Within DFT-PBEsol, tetragonal AuInTe₂ [I4̄2m] is found to have a mean electron effective mass of 0.23 electron masses.
Within DFT-HSE06, a (001) film of MoCo2 (about 8 Å thick ({0001} on the underlying hexagonal axes), with Ni for the outermost Co) is found to have a net magnetic moment of 0.8 μB per atom.
Within DFT (LDA), orthorhombic In₅P₂AsSb₂ [Imm2] (remark: doubtful: it includes the strain energy of another functional's geometry) is found to have a formation energy of -0.1 eV per atom.
N substituting for O (site 3 of 3) in K2LiBO3 [P1] (1 in 18) was studied in DFT-PBEsol, where its net spin moment of the cell equals 1 μB and its largest spin moment on one atom equals 0.422 μB.
A neutral Sc vacancy (site 1 of 3) in Sc3As2 [Pnma] (40-atom cell) was studied in DFT-r2SCAN, where its mean outward shift of the defect site's first shell of neighbours equals 0.057 Å and its largest shift of a host atom equals 0.124 Å.
Within DFT-HSE06, a neutral vacant aluminum site (next to 6 Al and 8 Sc) in orthorhombic Sc₄IrAl₃ [Pmmm] (32-atom cell) is found to have a density of states within about 0.4 eV of the Fermi level of 0.326 states/eV per atom.
Within r2SCAN+D3(BJ), the (010) surface of Zr8CN2 [C2/m] (7.7 Å film) is found to have a density of states within about 0.2 eV of the Fermi level of 0.784 states/eV per atom.
Within r2SCAN+SOC, the (101) surface of tetragonal KRh₂P₂ [I4/mmm] (7.4 Å film) is found to have a density of states within about 0.2 eV of the Fermi level of 0.661 states/eV per atom.
The (101) surface of tetragonal V₈Mo [I4/mmm] (8.5 Å film) was studied in DFT-HSE06, where its calculated band gap equals 0.0 eV.
A neutral Al-on-Cr antisite in AgCr4AlS8 [F-43m] (28-atom cell) was studied in DFT-HSE06 (remark: not the ground state), where its calculated widest gap near the Fermi level equals 1.834 eV, its calculated gap between filled and empty levels equals 1.834 eV, its net spin moment of the cell equals 21 μB and its largest spin moment on one atom equals 3.093 μB.
Within WC, the (11-20) surface of CsHSe [R3m] (16.8 Å film) is found to have an ionization potential of 4.4 eV.
The (100) surface of orthorhombic Rh₂InP [Pmmn] (3.5 Å film) was studied in PBEsol+DMFT, where its largest lasting moment of a d shell in the paramagnet equals 0.014 μB, its largest instantaneous moment of a d shell equals 1.178 μB and its mass enhancement of the quasiparticles equals 1.081.
Within DFT (LDA), the neutral hydrogen interstitial in tetragonal GeP (32-atom cell, P-rich) (remark: doubtful: it includes the strain energy of another functional's geometry) is found to have a formation energy of 0.5 eV.
A neutral As vacancy (site 2 of 2) in Nb2AsP [C2] (36-atom cell, from the pure elements) was studied in PET-MAD-S 1.6+D3(BJ) (machine-learned potential), where its formation energy equals 3.9 eV.
The (100) surface of Pt5Cu2Ga [Pbam] (8.1 Å film) was studied in DFT-HSE06, where its work function equals 5.0 eV.
Within r2SCAN+SOC, the (112̄0) surface of Nb₂CuC MAX phase (7.8 Å film) (remark: doubtful: it includes the strain energy of another functional's geometry) is found to have a surface energy of 2.2 J/m².
The (100) surface of Y2Cu2O5 [C2/m] (5.7 Å film) was studied in DFT (LDA), where its work function equals 5.4 eV.
The (112̄0) surface of rhombohedral BaHfP₂ [R3̄m] (3.9 Å film) was studied in HSE12 (remark: doubtful: this k-mesh is coarse for a metal), where its ionization potential equals 4.3 eV.
Within DFT-r2SCAN, the (112̄0) surface of rhombohedral Ba₂SeTe [R3̄m] (14.3 Å film) is found to have an ionization potential of 4.1 eV.
Within DFT-r2SCAN, Cu substituting for Cd in Mg2CdZnTe4 [Amm2] (1 in 4) is found to have a net spin moment of the cell of 0.913 μB and a largest spin moment on one atom of 0.230 μB.
Arsenic replacing germanium in hexagonal Y₅Ge₃C [P6₃/mcm] (1 in 12) was studied in DFT (LDA), where its density of states within about 0.4 eV of the Fermi level equals 0.543 states/eV per atom.
Within DFT-HSE06, the (001) surface of orthorhombic PtCu₅Zn₆ [Immm] (11.5 Å film) is found to have a work function of 4.4 eV.
Within r2SCAN+D3(BJ), the neutral hydrogen interstitial in orthorhombic Zn₂CdTe₃ [Cmc2₁] (36-atom cell, from the pure elements) (remark: doubtful: it includes the strain energy of another functional's geometry) is found to have a formation energy of 2.0 eV.
Within mBEEF, the (110) surface of L10 FeNi [P4/mmm] (3.5 Å film) is found to have a work function of 4.6 eV.